PBE gives a two-dimensional structure of Bi<sub>3</sub>SbS<sub>6</sub> a formation energy from the elements of -0.26 eV atom⁻¹.
PBEsol predicts that TiNiAl2 (Pmn21) has a formation energy from the elements of -0.44 eV atom⁻¹.